Computed values

compound & case & method & remark & result \\
\hline
gaseous SiCl2(NMe2)2⁻ & doublet, anion of: dichlorobis(dimethylamino)silane & ωB97X-D3(BJ) & the ion is at best metastable & zero point energy (ZPE) 4.580 eV \\
gaseous SnMe3Ph⁻ & doublet, anion of: trimethyl(phenyl)tin & ωB97X-D3(BJ) & the ion is at best metastable & zero point energy (ZPE) 5.320 eV \\
gaseous BMe(OEt)⁻ & singlet, anion of: ethoxo(methyl)boron & ωB97X-D3(BJ) & - & zero point energy (ZPE) 2.947 eV \\
gaseous Ni(NH2)2⁺ & doublet, cation of: diamidonickel & ωB97X-D3(BJ) & a ground state's spin is unsure & zero point energy (ZPE) 1.343 eV; smallest harmonic wavenumber 94 cm-1; highest normal-mode frequency (harmonic) 3597 cm-1 \\
gaseous nacnac⁺ & singlet, rearranged, cation of: the neutral radical of the N,N'-dimethyl-2,4-pentanediiminato ligand & ωB97X-D3(BJ) & - & zero point energy (ZPE) 5.369 eV \\
gaseous AsMe2(SMe)⁻ & doublet, anion of: (methanethiolato)dimethylarsine & ωB97X-D3(BJ) & the ion is at best metastable & zero point energy (ZPE) 3.024 eV \\
gaseous MoCl5⁻ & triplet, anion of: molybdenum pentachloride & ωB97X-D3(BJ) & - & zero point energy (ZPE) 0.172 eV; smallest harmonic wavenumber 78 cm-1; highest normal-mode frequency (harmonic) 424 cm-1 \\
gaseous W(OMe)3⁻ & triplet, anion of: trimethoxotungsten & ωB97X-D3(BJ) & - & zero point energy (ZPE) 3.343 eV \\
gaseous InMe2(NHMe)⁺ & doublet, cation of: dimethyl(methylamido)indium & ωB97X-D3(BJ) & - & zero point energy (ZPE) 3.375 eV \\
gaseous TaF5(NMe3) & name: pentafluoro(trimethylamine)tantalum & ωB97X-D3(BJ) & - & zero point energy (ZPE) 3.717 eV \\
gaseous [LiI]2 & name: lithium iodide dimer & ωB97X-D3(BJ) & - & zero point energy (ZPE) 0.116 eV \\
gaseous Mo(NtBu)2Cl2 & name: bis(tert-butylimido)dichloromolybdenum & ωB97X-D3(BJ) & - & zero point energy (ZPE) 7.031 eV \\
gaseous OsI4⁺ & doublet, cation of: osmium tetraiodide & ωB97X-D3(BJ) & the ion may have a lower form & zero point energy (ZPE) 0.079 eV; smallest harmonic wavenumber 44 cm-1; highest normal-mode frequency (harmonic) 280 cm-1 \\
gaseous SnEt2Cl⁺ & singlet, cation of: chlorodiethyltin & ωB97X-D3(BJ) & - & zero point energy (ZPE) 3.601 eV \\
gaseous TiO(OH)⁻ & triplet, anion of: hydroxooxotitanium & ωB97X-D3(BJ) & a ground state's spin is unsure & zero point energy (ZPE) 0.395 eV \\
gaseous TaBr5⁺ & doublet, rearranged, cation of: tantalum pentabromide & ωB97X-D3(BJ) & - & zero point energy (ZPE) 0.124 eV; highest normal-mode frequency (harmonic) 333 cm-1 \\
gaseous Si(OtBu)2⁺ & doublet, cation of: bis(tert-butoxo)silicon & ωB97X-D3(BJ) & - & zero point energy (ZPE) 6.911 eV \\
gaseous InMe2(NH2)⁺ & doublet, cation of: amidodimethylindium & ωB97X-D3(BJ) & - & zero point energy (ZPE) 2.591 eV \\
gaseous ReO3Me⁻ & doublet, anion of: methyltrioxorhenium & ωB97X-D3(BJ) & - & zero point energy (ZPE) 1.208 eV; smallest harmonic wavenumber 86 cm-1; highest normal-mode frequency (harmonic) 3135 cm-1 \\
gaseous CaF2⁻ & doublet, anion of: calcium difluoride & ωB97X-D3(BJ) & - & zero point energy (ZPE) 0.068 eV \\
gaseous MoO2HCl⁻ & doublet, anion of: chlorohydridodioxomolybdenum & ωB97X-D3(BJ) & - & zero point energy (ZPE) 0.374 eV; smallest harmonic wavenumber 153 cm-1; highest normal-mode frequency (harmonic) 1875 cm-1 \\
gaseous Ga(OEt)3⁻ & doublet, anion of: triethoxogallium & ωB97X-D3(BJ) & - & zero point energy (ZPE) 5.694 eV \\
gaseous Sb(CF3)3⁺ & doublet, cation of: tris(trifluoromethyl)antimony & ωB97X-D3(BJ) & - & zero point energy (ZPE) 1.143 eV \\
gaseous CoCl2(PH3) & name: dichloro(phosphine)cobalt & ωB97X-D3(BJ) & - & zero point energy (ZPE) 0.803 eV; smallest harmonic wavenumber 54 cm-1; highest normal-mode frequency (harmonic) 2537 cm-1 \\
gaseous VF4⁻ & triplet, anion of: vanadium tetrafluoride & ωB97X-D3(BJ) & - & zero point energy (ZPE) 0.204 eV; smallest harmonic wavenumber 146 cm-1; highest normal-mode frequency (harmonic) 612 cm-1 \\
gaseous ZrCl(OH) & name: chloro(hydroxo)zirconium & ωB97X-D3(BJ) & a ground state's spin is unsure & zero point energy (ZPE) 0.370 eV \\
gaseous Mo(EtCp)(CO)2⁺ & singlet, rearranged, cation of: dicarbonyl(ethylcyclopentadienyl)molybdenum & ωB97X-D3(BJ) & a ground state's spin is unsure & zero point energy (ZPE) 4.340 eV \\
gaseous YS⁻ & singlet, anion of: yttrium monosulfide & ωB97X-D3(BJ) & - & zero point energy (ZPE) 0.029 eV; vibrational constant ω$_e$ 474 cm-1 \\
gaseous ZnMe(OCH2CF3)⁺ & doublet, cation of: methyl(2,2,2-trifluoroethoxo)zinc & ωB97X-D3(BJ) & - & zero point energy (ZPE) 2.198 eV \\
gaseous Pd(OH)⁻ & singlet, anion of: hydroxopalladium & ωB97X-D3(BJ) & - & zero point energy (ZPE) 0.308 eV \\
gaseous OH & name: hydroxyl radical & ωB97X-D3(BJ) & - & zero point energy (ZPE) 0.232 eV; vibrational constant ω$_e$ 3744 cm-1 \\
gaseous RhCp(N2)⁻ & doublet, anion of: (cyclopentadienyl)(dinitrogen)rhodium & ωB97X-D3(BJ) & - & zero point energy (ZPE) 2.443 eV \\